Simulation summary

We ran DFT (PBEsol) on MgGa2S2Te2 in P1 and found that its electron band mass is 0.20 m_e.
We ran r²SCAN+SOC on the point defect As_{Ge} in Ni5SnGe in P4/mmm (substituted fraction x = 1/4) and found that its substitutional energy is -0.37 eV.
When Pt2Ni2GeSi in P4mm is calculated with DFT (PBEsol), the DOS within ~0.4 eV of EF is 0.207 states/eV per atom.
When Sn substituting for In in Ca2Zn2In in P4/mbm (1 in 6) is calculated with hybrid DFT (HSE06), the DOS within ~0.4 eV of EF is 0.474 states/eV per atom.
When ZrTaNi2Ge4 in P4mm is calculated with DFT (r2SCAN) (remark: doubtful: a missing or small moment may come from starting with too little spin, or none), the DOS within ~0.4 eV of EF is 0.601 states/eV per atom.
When the point defect Bi_{Ca} in BaCaGe in Pnma (substituted fraction x = 1/8) is calculated with DFT-LDA (remark: doubtful: it includes the strain energy of another functional's geometry), the substitutional energy is 0.51 eV.
When the point defect Ag_{Pt} in BaPt4Ge12 in Im-3 (substituted fraction x = 1/8) is calculated with r²SCAN+D3(BJ)+SOC, the DOS within ~0.4 eV of EF is 0.443 states/eV per atom.
When a (10-10) slab of Fe2Co3Ga in P-3m1 (6.9 Å thick layer) is calculated with DFT (r2SCAN), the surface energy per unit area is 2.65 J m-2.
We ran DFT (r2SCAN) on a (100) slab of perovskite YFO (11.1 Å thick layer) and found that its net magnetization is 0.82 μB per atom.
When the point defect Va_{La} (q = 0) in LaRhSn3 in I4mm (25-atom host supercell) is calculated with GAM, the DOS within ~0.4 eV of EF is 0.542 states/eV per atom.
We ran HSE12 on the (010) surface of Mg3LaY2Ir3 in Amm2 (6.3 Å film) (remark: doubtful: it includes the strain energy of another functional's geometry) and found that its surface energy per unit area is 1.32 J m-2.
We ran DFT (r2SCAN) on the point defect Bi_{Ge} in Ni5GeSi in P4/mmm (substituted fraction x = 1/4) and found that its substitutional energy is 1.90 eV.
We ran DFT (PBEsol) on the (11-20) surface of InAsF6 in R-3 (11.4 Å film) and found that its E_vac − E_VBM is 7.85 eV.
We ran DFT (PBEsol) on a (100) slab of HfCoSi in P4/nmm (9.2 Å thick layer) and found that its surface energy per unit area is 2.68 J m-2.
When MoReS3Te in Pm is calculated with DFT-LDA, the DOS within ~0.4 eV of EF is 0.551 states/eV per atom.
We ran hybrid DFT (HSE06) on the point defect Se_{Sn} (q = 0) in SnGe4S2Se3 in R3m (40-atom host supercell) and found that its calculated largest eigenvalue gap in the neighborhood of the Fermi level is 0.201 eV and its calculated highest occupied to lowest unoccupied eigenvalue gap is 0.000 eV.
When Mo4Cr9 in R-3m is calculated with PET-OMat-S (machine-learned potential), the enthalpy of formation is 0.11 eV per atom.
We ran SevenNet-0 (machine-learned potential) on Mg4ScRh5 in P4/mmm and found that its Voigt–Reuss–Hill shear modulus is 47.13 GPa, its VRH-averaged elastic modulus E is 125.3 GPa, its elastic stiffness c11 is 165.2 GPa, its elastic stiffness c12 is 102.0 GPa, its elastic stiffness c13 is 100.7 GPa and its elastic stiffness c33 is 163.2 GPa.
When FeSi2 (iron disilicide) in P4/mmm is calculated with r²SCAN+rVV10+SOC, the DOS within ~0.4 eV of EF is 0.376 states/eV per atom.
When Ti2TaNbAl12 in P4/mmm is calculated with DFT-LDA, the DOS within ~0.4 eV of EF is 0.306 states/eV per atom.
We ran DFT (r2SCAN) on the point defect Va_{Cr} (q = 0) (6-fold site) in MgCr5S8 in I-4m2 (28-atom host supercell) and found that its DOS within ~0.4 eV of EF is 0.254 states/eV per atom, its spin polarisation in the vicinity of the Fermi level is 98.79 %, its net spin magnetisation per cell is 26 μB and its maximum local spin moment is 3.104 μB.
When the point defect Pb_{In} in Zr6PdIn in Pm-3 (substituted fraction x = 1/4) is calculated with r²SCAN-L, the DOS within ~0.4 eV of EF is 1.058 states/eV per atom.
We ran PET-OMat-S (machine-learned potential) on SrPt2GaGe in P4/nmm and found that its elastic stiffness c11 is 128.2 GPa, its elastic stiffness c12 is 55.46 GPa, its elastic stiffness c13 is 89.89 GPa, its elastic stiffness c33 is 133.3 GPa and its elastic stiffness c44 is 35.79 GPa.
We ran hybrid DFT (HSE06) on a slab cut parallel to the (100) plane of Mg4CuZn (around 13 Å in thickness) and found that its DOS within ~0.2 eV of EF is 0.354 states/eV per atom.
We ran DFT (PBEsol) on the point defect Va_{N} (q = 0) in Zr4InGeN2 in P-6m2 (32-atom host supercell) and found that its DOS within ~0.4 eV of EF is 0.500 states/eV per atom.
When ScRhPtIn in I-4m2 is calculated with MACE-MPA-0 (machine-learned potential), the lowest zone-center optical phonon frequency (negative if imaginary) is 99.38 1/cm.
We ran sX-LDA on a nanosheet of WSTe in Pm (2-layer stack) and found that its calculated direct gap Eg,dir is 1.346 eV.
When a (11-20) slab of Rh3Cu in R-3m (8.0 Å thick layer) is calculated with hybrid DFT (HSE06) (remark: doubtful: it includes the strain energy of another functional's geometry), the surface energy per unit area is 2.31 J m-2.
We ran r²SCAN+rVV10 on a (110) slab of MgNbRuAl in F-43m (4.4 Å thick layer) and found that its vacuum work function is 4.22 eV.
We ran DFT (PBEsol) on a (001) slab of TaSn in P2_13 (10.8 Å thick layer) and found that its vacuum work function is 4.14 eV.
When the point defect Mg_{Cd} (q = 0) in MgCdZn2O4 in Cmmm (32-atom host supercell) is calculated with DFT (PBEsol), the calculated largest eigenvalue gap in the neighborhood of the Fermi level is 0.940 eV and the calculated highest occupied to lowest unoccupied eigenvalue gap is 0.940 eV.
When the (100) surface of CaPd2InGa in P4/nmm (6.5 Å film) is calculated with hybrid DFT (HSE06), the calculated energy band gap is 0.00 eV.